DFT results

Within r2SCAN, interstitial O$_2$ in low-density a-InGaZnO$_4$ (5.53 g/cm³) (at a site beside a void where it rests at charge 0 as a triplet O2 molecule, with O bonded to no metal, and O bonded to no metal, Fermi level at the conduction band minimum, against O2 gas) (remark: a learned potential made the glass; not checked against measurements, and a related check on crystals missed; without dispersion; one site in one model) is found to have a formation energy (charge 0) of 0.24 eV and a formation energy (charge -1) of -0.05 eV.
Within r2SCAN, a N$_2$ molecule at an interstitial site in amorphous InGaZnO with an In:Ga:Zn ratio of 5:1:3 (at a site beside a void where it rests at charge 0 as an N2 molecule, with N bonded to no metal, and N bonded to Zn at 2.40 Å, Fermi level at the conduction band minimum, against N2 gas) (remark: a learned potential made the glass; not checked against measurements; without dispersion; one site in one model) is found to have a formation energy (charge 0) of 1.44 eV.
Within rev-vdW-DF2, SiH$_3$SiH$_2$SiH$_2$/C54-TiSi$_2$(111) (Si-terminated) (remark: this method missed its lab check) is found to have a formation energy (against SiH4(g) and H2(g)) of -0.80 eV.
nitrogen substituting for oxygen in amorphous indium gallium zinc oxide (In:Ga:Zn = 3:1:1) (at an O site originally bonded to Zn at 2.00 Å, Zn at 2.06 Å, In at 2.12 Å, In at 2.21 Å, Fermi level at the conduction band minimum, against ½N2 and ½O2) was studied in HISS (remark: a learned potential made the glass; not checked against measurements, and a related check on crystals missed; a single hole may be bound too weakly; one site in one model), where its formation energy (charge 0) equals 4.96 eV.
interstitial H near the monoclinic HfO$_2$(001)/amorphous SiO$_2$ interface (5.6 Å into the monoclinic HfO2 from interface 2, bonded to 1 O at charge +1, bonded to 3 Hf at charge -1, Fermi level at the VBM of monoclinic HfO2, against H2 molecules) was studied in HSE06 (remark: one site in one model; not checked against measurements), where its formation energy (charge +1) equals -2.68 eV.
the F_O defect in a-In-Ga-O (In/Ga = 1/2) (at an O site originally bonded to Ga at 1.82 Å, In at 2.10 Å, In at 2.21 Å, Fermi level at the conduction band minimum, against ½F2 and ½O2) was studied in DD-PBE0 (remark: a learned potential made the glass; not checked against measurements; one site in one model; includes a lasting rearrangement of the glass), where its formation energy (charge -1) equals -0.35 eV.
Within rev-vdW-DF2, CHCCHC adsorbed on Al/Ir-terminated IrAl(110) (remark: this method missed its lab check) is found to have a formation energy (against CH4(g) and H2(g)) of 5.51 eV.
Within optB88-vdW//rev-vdW-DF2, atomic N adsorbed on Rh(111) precovered with 13.9 F per nm² (1.01 nm² cell) (remark: the same calculation in rev-vdW-DF2 missed its lab check on clean surfaces) is found to have a formation energy (against NH3(g) and H2(g)) of 2.12 eV and a change in adsorption energy from the clean surface (positive if weaker) of 1.76 eV.
MeCp adsorbed on Si-terminated PtSi(011) (axes b < a < c) was studied in rev-vdW-DF2 (remark: this method missed its lab check), where its formation energy (against CH4(g) and H2(g)) equals 5.10 eV.
CH3CHC adsorbed on Al/Co-terminated CoAl(110) was studied in r2SCAN+rVV10//rev-vdW-DF2 (remark: the same calculation in rev-vdW-DF2 missed its lab check; the slab's lower magnetic state isn't used), where its formation energy (against CH4(g) and H2(g)) equals 2.37 eV.
Within r2SCAN+rVV10//rev-vdW-DF2, Ti(NH)F$_2$ on the N/Ti-terminated (100) surface of TiN (remark: the same calculation in rev-vdW-DF2 missed its lab check) is found to have a formation energy (against Ti(s), HF(g), NH3(g) and H2(g)) of -5.28 eV.
Within RPBE//rev-vdW-DF2, MoO(CH3) adsorbed on Mo(110) (remark: the same calculation in rev-vdW-DF2 missed its lab check) is found to have a formation energy (against Mo(s), CH4(g), H2O(g) and H2(g)) of 0.28 eV.